Computed values

B₂H₆ on Si(100)(2×1) with a single NH₂ and a single H on each dimer, the NH₂ groups aligned on one side of the row, molecularly adsorbed at 0.85 per nm²; rev-vdW-DF2//r2SCAN+rVV10 (remark: not checked against measurements); adsorption energy (negative if bound) -0.23 eV
EtNH2 adsorbed on bare Ru(0001), molecularly adsorbed at 0.99 per nm²; r2SCAN+rVV10 (remark: this method missed its lab check); adsorption energy (negative if bound) -1.58 eV